Computed values

## 4H-SiC (P63mc), S on C's site next to Ti on Si's site, 4H polytype, charge 0, spin 1, on the quasi-cubic site of C and the quasi-cubic site of Si, about C3v symmetry, nucleus: Si with 4 C at 1.81 to 1.91 Å, 3.17 Å from the atom with the most spin, mean of 6 alike
HSE06 results
remark: the isotropic part lacks core polarization
²⁹Si principal hyperfine coupling constant (smallest in magnitude): -4.79 MHz
²⁹Si hyperfine parameter A_2 (principal values ordered by magnitude): -5.61 MHz
²⁹Si A-tensor eigenvalue of greatest magnitude: -6.48 MHz